crystal & symmetry & method & remark & highest-frequency Γ mode without LO–TO splitting [cm⁻¹] \\
\hline
Ru8Ga & I4/mmm & MACE-MPA-0 (machine-learned potential) & without LO-TO splitting & 198 \\
Mn4AgC2As & P-6m2 & PET-OMat-S (machine-learned potential) & without LO-TO splitting & 582 \\